Computed values

At the MS2 level, Y2CN2O2 (P6_3/mmc) shows an energy of formation of -2.30 eV per atom. At the BEEF-vdW level, NiAs-type PtSn (P63/mmc) shows a density of states within about 0.2 eV of the Fermi level of 0.415 states/eV per atom and a mean Fermi velocity of 8.864 10⁵ m/s. At the PBEsol+DMFT level, AuFe2Y3 (P4/mmm) (remark: doubtful: the cell's symmetry or starting geometry may have kept it from a lower structure) shows a largest lasting moment of a d shell in the paramagnet of 1.545 μB and a mass enhancement of the quasiparticles of 3.087. According to SOGGA, Sn4MgSe5 (I4/m) has an energy of formation of -0.57 eV per atom. At the DFT-PBEsol level, Zr3Ge4 (Cmcm) (+2% biaxial strain in the (100) plane, other dimensions held) shows a density of states within about 0.4 eV of the Fermi level of 0.431 states/eV per atom, an energy relative to the unstrained cell of 12.31 meV/atom and a mean in-plane stress, positive in tension of 5.120 GPa. According to DFT-PBEsol, V3CuO8 (C2/m) (+0.5% biaxial strain in the (010) plane) (remark: doubtful) has an energy relative to the unstrained cell of 0.139 meV/atom. At the MACE-MPA-0 (machine-learned potential) level, ordered LaP0.5As0.5 (P4/mmm) shows a volume of 28.8 Å³ per atom. According to DFT-PBEsol, VHf6Sb2 (P-62m) (+3.6% shear strain between [1-100] and [0001]) has a density of states within about 0.2 eV of the Fermi level of 0.761 states/eV per atom, an energy relative to the unstrained cell of 6.967 meV/atom and a shear stress of 3.007 GPa. At the DFT-HSE06 level, ordered Ge0.4Si0.6 (Imma) (+2% biaxial strain in the (010) plane, other dimensions held) shows a calculated band gap of 0.99 eV. According to DFT-r2SCAN, SnIn2Pd6Sb (P-6m2) has a density of states within about 0.2 eV of the Fermi level of 0.440 states/eV per atom. At the DFT-PBEsol level, Rh4Cr3 (I4/mmm) (+1.5% biaxial strain in the (001) plane) shows a density of states within about 0.2 eV of the Fermi level of 1.051 states/eV per atom and a mean in-plane stress, positive in tension of 6.005 GPa. According to GW (G₀W₀@r²SCAN), NaK2GeOF5 (I4mm) (+2.25% biaxial strain in the (110) plane) has a calculated smallest direct gap of 7.195 eV. At the DFT-PBEsol level, CoIr9Ru2 (P4/mmm) (at 4.5 GPa) shows a density of states within about 0.4 eV of the Fermi level of 0.971 states/eV per atom, a spin polarisation near the Fermi level of -0.44 % and a largest spin moment on one atom of 0.497 μB. According to DFT-r2SCAN, Ti2Ir2Co2ZnAl (P-4m2) has a volume of 13.4 Å³ per atom. At the DFT-HSE06 level, VLiBr4 (P2/m) (spins parallel) (remark: doubtful) shows a calculated band gap of 2.29 eV. According to rVV10, Pt2ZnGe2 (P-3m1) (at 4 GPa) has a density of states within about 0.2 eV of the Fermi level of 0.421 states/eV per atom.